Simulation summary

* Y3Co2, (0001) slab, ~12 Å thick, outermost Y replaced by Er: DFT (PBEsol) mean distance to the nearest neighbour 2.747 Å, height between the outermost atoms 9.700 Å, distance from a replaced site to the nearest atom of the rest of the film 2.805 Å
* orthorhombic TaCo6Al5(010) slab (space group Cmmm), 18.3 Å slab: DFT (PBEsol) mean distance to the nearest neighbour 2.441 Å, distance between the film's outermost nuclei 16.45 Å, shortest distance between two atoms 2.384 Å
* Mg4In3Ga2, (110) film, about 8 Å thick (on the ordered crystal's own axes), with Hg for the outermost In: DFT (PBEsol) mean distance to the nearest neighbour 2.794 Å, height between the outermost atoms 6.062 Å, distance from a replaced site to the nearest atom of the rest of the film 2.705 Å
* Sb4STe5 (space group C2/m), sheet, 2 layers: HSE06+D3 mean distance to the nearest neighbour 2.950 Å, height between the outermost atoms 17.58 Å, mean spacing of the layers 10.25 Å
* orthorhombic ZrPtSi2(001) slab (space group Cmcm), 9.8 Å slab: DFT (r2SCAN) mean distance to the nearest neighbour 2.471 Å, distance between the film's outermost nuclei 8.037 Å, shortest distance between two atoms 2.336 Å
* PdCu2Sn4 (space group R-3m), (10-11) surface, 11.0 Å film: DFT (r2SCAN) mean distance to the nearest neighbour 2.656 Å, distance between the film's outermost nuclei 9.547 Å, shortest distance between two atoms 2.588 Å
* monoclinic Ba2N2F(010) slab (space group C2/c), 4.1 Å slab: DFT (r2SCAN) mean distance to the nearest neighbour 2.051 Å, distance between the film's outermost nuclei 2.792 Å, shortest distance between two atoms 1.295 Å
* monoclinic Ba2RuO2Se2(010) slab (space group C2/m), 10.0 Å slab: DFT (r2SCAN) mean distance to the nearest neighbour 2.255 Å, distance between the film's outermost nuclei 8.634 Å, shortest distance between two atoms 1.795 Å
* orthorhombic TiPdAu2(100) slab (space group Pmmn), 9.4 Å slab: DFT (r2SCAN) mean distance to the nearest neighbour 2.678 Å, distance between the film's outermost nuclei 7.233 Å, shortest distance between two atoms 2.608 Å
* In2GeSTe2 (space group I4mm), (110) surface, 11.8 Å film: DFT (r2SCAN) mean distance to the nearest neighbour 2.692 Å, distance between the film's outermost nuclei 10.11 Å, shortest distance between two atoms 2.363 Å
* orthorhombic Rb2LiAs(010) slab (space group Cmcm), 20.5 Å slab: DFT (PBEsol) mean distance to the nearest neighbour 2.948 Å, distance between the film's outermost nuclei 19.79 Å, shortest distance between two atoms 2.404 Å
* monoclinic strontium carbonate(010) slab (space group P2_1/m), 7.6 Å slab: hybrid DFT (HSE06) mean distance to the nearest neighbour 1.517 Å, distance between the film's outermost nuclei 7.007 Å, shortest distance between two atoms 1.266 Å
* orthorhombic Hf2Ga2Al(100) slab (space group Fdd2), 11.6 Å slab: DFT (r2SCAN) mean distance to the nearest neighbour 2.644 Å, distance between the film's outermost nuclei 10.83 Å, shortest distance between two atoms 2.513 Å
* monoclinic VFe2Pt2(001) slab (space group C2/m), 8.5 Å slab: DFT (PBEsol) (remark: doubtful) mean distance to the nearest neighbour 2.550 Å, distance between the film's outermost nuclei 7.357 Å, shortest distance between two atoms 2.521 Å
* hexagonal Hf2CBi(11-20) slab (space group P6_3/mmc), 6.8 Å slab: DFT (r2SCAN) mean distance to the nearest neighbour 2.398 Å, distance between the film's outermost nuclei 5.850 Å, shortest distance between two atoms 2.174 Å
* BaAg2Sb2 (space group P4/nmm), (110) surface, 7.2 Å film: DFT (r2SCAN) mean distance to the nearest neighbour 2.949 Å, distance between the film's outermost nuclei 5.110 Å, shortest distance between two atoms 2.779 Å